First-principles data

Compound; Space group; System; Functional; Calculated smallest direct gap [eV]
Na4H2ClBr; P2/m; at 6 GPa; LAK; 4.824
LuScSi2O7; C2; -; MGGAC; 5.717